Within vdW-DF-cx, the (010) surface of Rh2B (Pnma) (7.5 Å film) is found to have a calculated bandgap energy of 0.00 eV.
Within DFT (LDA), a CaZnIn$_4$(110) slab (Cmcm, #63) (8.6 Å film) is found to have a calculated bandgap energy of 0.00 eV.